## silicon oxycarbide (amorphous, 9 at% C, 0 at% H, model formula Si42C10O64), reaction Si-O + HBr → Si-Br + H-O of one molecule with one Si-O bond, in the final state of the reaction at Si in 4-fold O coordination, cleaving a typical 1.63 Å bond to O that linked 2 Si at an angle of 134°
r²SCAN+rVV10 results
remark: the glass is a bond-switching model; the attacked bond doesn't fully break
Bader charge of the attacked Si: 3.14 e
Bader charge of the leaving O: -1.53 e
Bader charge of the molecule's Br: -0.67 e
Bader charge of the transferred H: 0.68 e